DFT results

crystal, system, theory, remark, result
"dissociative electron ionisation of isolated PH(NH₂) (products: PH, NH₂⁺, 2 e⁻)", -, B2GP-PLYP-D3(BJ)//ωB97X-D3(BJ), not checked against measurements; a structure keeps a stray imaginary mode, thermochemical onset at 0 K 14.32 eV
"fluorinated wurtzite ZnO(10-10), with 11.9 F per nm²", "top Zn atom (originally bonded to 4 F and 1 O) carrying 2 OiPr (the surface has 2 F fewer), 1.34 nm² cell", r2SCAN+rVV10, "the surface is metastable, as it has a lower form", Bader charge of the Zn atom 1.38 e; combined Bader charge of the ligands -1.20 e; outward displacement of the Zn atom 0.11 Å; minimum Zn-surface bond length 2.04 Å; remaining back-bond count of the Zn atom to the surface 2
Si-terminated IrSi(011) with adsorbed cyclo[CH₂CH₂CH₂CH₂CH₂CH₂CHCH] (axes b < a < c), -, r2SCAN+rVV10//rev-vdW-DF2, the same calculation in rev-vdW-DF2 missed its lab check on binding energies, "G_ads (harmonic), 10 Pa, 200 °C -0.30 eV; G_ads (harmonic), 10 Pa, 300 °C -0.01 eV; G_ads (harmonic), 10 Pa, 400 °C 0.28 eV"
the reactant complex of the gas-phase reaction MoO2Br2 + SiH(OSiH3)3 → MoH(O)2Br + SiBr(OSiH3)3, singlet; second reactant: a molecular model of a hydride; surface modeled: silica, ωB97X-D3(BJ), -, r_Mo–Br (bond cleaved in the reaction) 2.43 Å; Mo-Br Mayer bond order (bond broken by the reaction) 0.98; r_Si–H (bond cleaved in the reaction) 1.46 Å; Si-H Mayer bond order (bond broken by the reaction) 0.98; d(Mo–H) for the bond formed by the reaction 3.38 Å; Mayer bond order of the Mo–H bond formed in the reaction 0.00